Computed values

When GaAl2As3 [P3m1] is calculated with DFT-LDA, the mean atomic volume is 22.3 Å^3/atom.